Simulation summary

Q: What does r2SCAN meta-GGA give for Y₂NbCo₂ (Immm)?
A: The density is 6.63 g cm⁻³, the energy relative to the most stable decomposition products is 64 meV/atom, the crystal binding energy relative to isolated atoms is 4.86 eV per atom and the density of states at the Fermi level is 0.75 per eV per atom.

Task: estimate the OFR2 result for L12 Pd₃Au (Pm3̄m).
Answer: net magnetization 0.00 μB/atom

Q: What does r2SCAN meta-GGA give for Ca7NbSi2N9 (P21/m)?
A: The theoretical band gap is 2.41 eV.

Task: estimate the HSE06, as a correction to r2SCAN result for the (110) Gd₃AlO₆ surface (Cmc2₁).
Answer: electron affinity χ calculated with HSE06 0.16 eV and ionisation energy calculated with HSE06 5.97 eV